[r2SCAN] SbAs3Te6 (space group Cm), (201) surface: surface formation energy = 0.09 J/m²